{"compound": "ZnBe2Se3", "space_group": "P3m1", "method": "r2SCAN+rVV10", "mean atomic volume [Å3/atom]": 19}
{"compound": "O4Rb4Sn", "space_group": "No. 142", "system": "(100)-oriented surface, another cut", "method": "r2SCAN meta-GGA", "remark": "perhaps lowered by a distortion", "surface energy per unit area [J m⁻²]": 0.3}